First-principles data

PBEsol on r2SCAN geometries predicts that Si_Zr in a-Ru50Zr50 (mean over sites) (remark: not checked against measurements; a learned potential made the glass; only 1 site gave a value; sites were chosen for an easy hop of the host's atom) has an impurity–vacancy binding energy with a neighboring V_Zr (positive values mean attraction) of 0.02 eV and an Em (hop into adjacent Zr vacancy) of 0.20 eV.
DD-r2SCAN gives Cd on Zr's site in monoclinic ZrO2 (P21/c) (net spin 1 μB at charge -1 and 0 μB at charge -2) (remark: one charge is never the lowest (negative U)) a configuration-coordinate difference ΔQ between the q = -1 and q = -2 equilibrium geometries of 2.62 amu^½ Å and a largest atomic displacement between the -1 and -2 charge states of 0.19 Å.